DFT results

We ran HSE06 on interstitial O near the interfaces of HfO$_{2}$ over SiO$_{2}$ on Si(110) (1.6 Å into the amorphous HfO2 from interface 3, the second interface of SiO2 with HfO2, bonded to 2 Hf + 1 O at charge 0, bonded to 3 Hf at charge -2) (remark: one site in one model; its depth differs with its charge; this method missed its lab check) and found that its Fermi-contact term A$_{iso}$ for O-17, atom of highest spin density, q = -1 is -47.3 MHz. When interstitial O near the a-Al$_{2}$O$_{3}$/a-InGaZnO$_{4}$ interface (distance to interface 2 = 5.0 Å, in a-Al$_{2}$O$_{3}$, CN(O) = 1 at q = +2, CN(Al) = 3 at q = -2) is calculated with HSE06 (remark: one site in one model; its depth differs with its charge; this method missed its lab check), the Fermi-contact term A$_{iso}$ for O-17, atom of highest spin density, q = +2 is -39.4 MHz. When interstitial Cl near the interface of amorphous Al2O3 on amorphous InGa3Zn2O8 (1.3 Å into the amorphous InGa3Zn2O8 from interface 2, bonded to 1 Ga + 1 In + 1 Zn at charge +1, bonded to 1 Ga + 1 Zn at charge -1) is calculated with HSE06 (remark: one site in one model; the defect moves or rebonds away from this site; this method missed its lab check), the Fermi-contact term A$_{iso}$ for O-17, atom of highest spin density, q = 0 is -55.2 MHz. We ran HSE06 on Zn on Si's site near the interface of amorphous SiO2 on amorphous InGaZnO4 (2.1 Å into the amorphous SiO2 from interface 2, at a site bonded to 4 O) (remark: one site in one model; this method missed its lab check) and found that its Fermi-contact term A$_{iso}$ for O-17, atom of highest spin density, q = -1 is -86.4 MHz. We ran HSE06 on Zn_Hf near the a-HfO$_{2}$/a-In$_{3}$GaZn$_{2}$O$_{8}$ interface (within a-HfO$_{2}$, 0.9 Å beyond interface 2, first shell of 8 O) (remark: one site in one model; this method missed its lab check) and found that its Fermi-contact term A$_{iso}$ for O-17, atom of highest spin density, q = -1 is -46.6 MHz. We ran HSE06 on Si on Hf's site near the interface of monoclinic HfO2(001) on amorphous SiO2 (m-HfO$_{2}$, 5.8 Å from interface 1, 7×O coordination) (remark: one site in one model; its depth differs with its charge; this method missed its lab check) and found that its Fermi-contact term A$_{iso}$ for O-17, atom of highest spin density, q = +1 is -45.6 MHz. When Al_Hf near the a-HfO$_{2}$/a-Al$_{2}$O$_{3}$ interface (within a-HfO$_{2}$, 2.2 Å beyond interface 2, first shell of 6 O) is calculated with HSE06 (remark: one site in one model; this method missed its lab check), the Fermi-contact term A$_{iso}$ for O-17, atom of highest spin density, q = 0 is -51.2 MHz. We ran HSE06 on an O vacancy with added 2 F near the interface of amorphous Al2O3 on β-Ga2O3(-201) (0.7 Å into the amorphous Al2O3 from interface 2) (remark: one site in one model; this method missed its lab check) and found that its Fermi-contact term A$_{iso}$ for O-17, atom of highest spin density, q = +1 is -55.4 MHz. When interstitial O near the interface of orthorhombic Hf0.5Zr0.5O2(100) on amorphous SiO2 (1.0 Å into the amorphous SiO2 from interface 2, bonded to 1 O at charge +2, bonded to 1 Hf + 1 Si at charge -2) is calculated with HSE06 (remark: one site in one model; this method missed its lab check), the Fermi-contact term A$_{iso}$ for O-17, atom of highest spin density, q = +1 is -47.1 MHz.